Simulation summary

compound  space group  case  theory  remark  result  expt.
Sc2W3O12  P2_13  -  DFT-r2SCAN  -  magnetization M 0.00 μ_B/atom  -
La2CuO2(O2)2  P-1  (100) face  r²SCAN+U+rVV10  may be polar  specific surface energy 1.09 J/m2  -
BaSr2Sc6Zr6Sb6S3  Pmmn  -  DFT-r2SCAN  -  crystallographic density Dx 5.53 g/cc; energy above the lowest-energy combination of other phases 34 meV atom⁻¹; cohesive energy Ec 4.88 eV atom⁻¹; electronic density of states at the Fermi level N(EF) 0.72 per eV per atom  -
Y6MoO12  R-3  -  DFT-HSE06  -  magnetization M 0.00 μ_B/atom  -
Li3Ta8Os3Ir5Sn5Ge3  Pmm2  (010) face  DFT-r2SCAN  -  specific surface energy 2.26 J/m2  -
ZnAu2O4  I4_1/amd  -  DFT-r2SCAN  -  enthalpy of formation -0.51 eV atom⁻¹  -
In2Ga3Sb3As2  Imm2  neutral missing indium atom (v_{In}), In-rich  r²SCAN+rVV10  -  formation energy 2.68 eV  -
Mg5Rh6As6  Im-3m  -  DFT-PBEsol  -  crystallographic density Dx 7.20 g/cc; electronic density of states at the Fermi level N(EF) 0.33 per eV per atom  -
TiSiO2F4  Cmme  -  DFT-HSE06  -  volume 19.3 Å3/atom  -
Ba3Al12Se20  Pmn2_1  -  DFT-r2SCAN  -  crystallographic density Dx 4.10 g/cc; energy above the lowest-energy combination of other phases 50 meV atom⁻¹; cohesive energy Ec 4.10 eV atom⁻¹  -
GaWN3  Cc  -  DFT-r2SCAN  -  enthalpy of formation -0.31 eV atom⁻¹  -
beta-NaFeO2-type LiGaSe2  -  -  DFT-HSE06  -  calculated band gap Eg 3.20 eV  band gap 3.34 eV (single crystal, 298 K)